Calculated properties

PET-MAD, on structures that it relaxed and DFT didn't run on N1 O1 Y4 [P2_1/m, No. 11], (001) surface (remark: on the first side of (001), with the saddle 0.36 eV below the gas) finished: barrier to splitting gaseous NH3 by a learned potential, which relaxed the structures = 0.00 eV
HSEsol run on Li2 O2 Pb1 [P-1, No. 2] finished: volume = 13 Å³ per atom
r²SCAN run on Hf1 Lu2 O4 S5 Zn4 [I-4m2, No. 119] finished: density = 6.08 g/cm³, energy above competing phases = 77 meV/atom, cohesive energy = 5.13 eV/atom
r2SCAN+rVV10 run on Cl1 I2 La1 [I4/m, No. 87] finished: net magnetic moment = 0.0 μB per atom
HSE06+D3 run on Cs1 Na2 Sb1 [Pmmn, No. 59] finished: calculated band gap = 1.3 eV
HSE run on Cu2Al2Si3P4Se4 [P-4] finished: net magnetic moment = 0.0 μB per atom
r²SCAN run on PdAu7 [I4/mmm], (114) surface finished: work function = 5.2 eV
r²SCAN run on Lu3Mg2GaGe2O12 [I41/a] finished: net magnetic moment = 0.0 μB per atom